First-principles data

r²SCAN run on rhombohedral MoF3 (R-3c) finished: volumetric mass density = 4.51 g/cm3, energy above the convex hull of competing phases = -148 meV/atom [experiment: density 4.64 g/cm³ (VF3 type, rhombohedral, powder, directly observed density, not X-ray)]